DFT results

Li2SOH2 in Pmn21 was studied in RPA@r2SCAN, where its formation energy per atom equals -1.28 eV per atom. Within PBEsol, KCrS₂ in P3̄m1 is found to have a formation energy per atom of -0.96 eV per atom. La3Pd3Ge in Imm2 was studied in SevenNet-l3i5 (machine-learned potential), where its formation energy per atom equals -0.88 eV per atom. Within r²SCAN, Ti₄RuPd in P4/mmm is found to have a formation energy per atom of -0.52 eV per atom.